Simulation summary

Task: estimate the r2SCAN result for OsCuBa2O6 (space group I4/mmm) (remark: the magnetic order is undecided).
Answer: net magnetic moment μ 0.26 Bohr magnetons per atom